Simulation summary

We ran ωB97M-V with measured sublimation enthalpies on the reaction Ru(EtCp)(dmpd)(g) + 2 (CH3)3CNH2(g) → Ru(s) + 10 C2H4(g) + 2 HCN(g) (dmpd: 2,4-dimethylpentadienyl) (remark: this method missed its lab check) and found that its reaction enthalpy at 298 K is 9.39 eV.